Simulation summary

pre-reaction complex of the gas-phase protolysis Al(CH₃)₃ + (CH₃)₂NNH₂ → Al(CH₃N(CH₃)NH)(CH₃)₂ + CH₄, singlet | ωB97X-D3(BJ) | H–C separation for the bond created by the reaction: 2.68 Å | H–C Mayer BO (bond made in the reaction): 0.00
zinc-blende GaSb in F-43m, Be on Ga's site next to Ga on Sb's site, charge -1, C3v symmetry, local vibrational mode: the highest of 2 found about its light atoms, 2-fold degenerate | r2SCAN meta-GGA | mode kinetic energy fraction on the defect Be: 0.95
gas-phase abstraction Sc(Me-amd)Cp2 + H → Sc(CH3NC(CH2)NCH3)Cp2 + H2, Me-amd: N,N'-dimethylacetamidinate | transition-state theory with Eckart tunneling on ωB97M-V//ωB97X-D3(BJ) (remark: not checked against measurements) | log10 of the bimolecular rate constant in cm³/(molecule·s) at 100 °C (high-pressure limit): -15.6 | log10 of the bimolecular rate constant in cm³/(molecule·s) at 200 °C (high-pressure limit): -14.7 | log10 of the bimolecular rate constant in cm³/(molecule·s) at 300 °C (high-pressure limit): -14.1 | log10 of the bimolecular rate constant in cm³/(molecule·s) at 400 °C (high-pressure limit): -13.6
WSi2 in I4/mmm, free-standing 2 nm diameter [110] nanowire, 106 atoms per repeat, as W36Si70 | r2SCAN meta-GGA (remark: this method missed its lab check on elements' work functions) | work function: 4.42 eV
corundum (aluminum(III) oxide), zinc–lanthanum defect pair (Zn_Al–La_Al), charge 0, spin 1/2, about C1 symmetry, nucleus: Al with 6 O at 1.80 to 1.98 Å, 1.97 Å from the atom with the most spin | DD-PBE0 on HSE06 geometries (remark: the isotropic part lacks core polarization) | isotropic component of the aluminum-27 hyperfine interaction: -15.4 MHz | axial part b of the aluminum-27 hyperfine interaction (A∥ = A_iso + 2b): 0.60 MHz
amorphous indium-zinc oxide (1:1 In:Zn), Zn atom (bonded to 3 O; to 4 O without the defect; 1.97 Å from the defect) at an O vacancy with one H 2.3 Å away (charge -1; as H on metal; the missing O was bonded to 1 In and 3 Zn; the metals nearest to the vacant site are In at 1.9 Å, Zn at 2.0 Å, Zn at 2.2 Å, Zn at 2.2 Å and In at 3.0 Å) | LAK on r2SCAN geometries (remark: such values missed their lab check; a learned potential made the glass; it may ionize in a larger cell; metals trap two of the electrons, and in HSE06 such forms are almost never as stable as charge +1) | C_Q(⁶⁷Zn): -13.1 MHz
baddeleyite-type hafnium(IV) oxide, strontium on the hafnium site (Sr_Hf), charge -1, spin 1/2, about C1 symmetry, nucleus: Hf with 7 O at 2.03 to 2.28 Å, 3.89 Å from the atom with the most spin | r2SCAN on HSE06 geometries (remark: this charge is never the stable one; the isotropic part lacks core polarization) | ¹⁷⁷Hf Fermi contact hyperfine interaction: 4.83 MHz | ¹⁷⁷Hf dipolar HFC A_dip (A∥ = A_iso + 2A_dip): 3.43 MHz
Cu₃Al in Pmmn, free-standing (100) nanofilm (thickness 1.47 nm), with the a axis shorter than b, 7 atomic layers | PBEsol on rescaled r2SCAN geometries (remark: this method missed its lab check on elements' work functions) | work function: 4.88 eV